{"formula": "TiV3Fe4", "sg": "P4/mmm", "xc": "r²SCAN", "V–Fe nearest-neighbor distance [angstrom]": 2.52, "Ti–Fe nearest-neighbor distance [angstrom]": 2.62}
{"formula": "Y2(SeO3)3", "sg": "P-1", "xc": "r²SCAN", "single-crystal elastic constant C44 [GPa]": 24.1, "single-crystal elastic constant C55 [GPa]": 22.7, "single-crystal elastic constant C66 [GPa]": 13.2, "single-crystal elastic constant C14 [GPa]": 2.7, "single-crystal elastic constant C15 [GPa]": -4.4, "single-crystal elastic constant C16 [GPa]": -1.5}
{"formula": "KFe2Cl6", "sg": "P-1", "xc": "r²SCAN+U+rVV10", "average atomic basin volume of potassium from Bader analysis [Å³]": 22.3, "average atomic basin volume of iron from Bader analysis [Å³]": 11.0, "average atomic basin volume of chlorine from Bader analysis [Å³]": 30.7}
{"formula": "Li2PdH5", "sg": "Cmcm", "xc": "r²SCAN", "ε2^inter(3 eV)": 0.44, "ε2^inter(5 eV)": 6.0}
{"formula": "C14H10Cl2N2O", "sg": "P-1", "xc": "r²SCAN+rVV10", "electron effective mass [m_e]": 9.00}
{"formula": "ZrPtGe", "sg": "F-43m", "xc": "r²SCAN", "valence-band separation Ev1 − Ev2 [eV]": 0.00}
{"formula": "Au3SiP7", "sg": "P21/m", "xc": "r²SCAN", "bulk-to-shear modulus ratio": 1.90, "speed of longitudinal sound waves [km/s]": 4.98, "shear-wave speed cs [km/s]": 2.77, "average speed of sound [km/s]": 3.09, "Debye temperature [K]": 349, "amorphous limit of the lattice thermal conductivity [W/(m K)]": 0.85}
{"formula": "Co7Sn8", "sg": "P2/m", "xc": "r²SCAN", "orbital-resolved DOS at EF for Co 3d (eV⁻¹ per Co atom)": 0.48, "orbital-resolved DOS at EF for Sn 5s (eV⁻¹ per Sn atom)": 0.030, "orbital-resolved DOS at EF for Sn 5p (eV⁻¹ per Sn atom)": 0.20}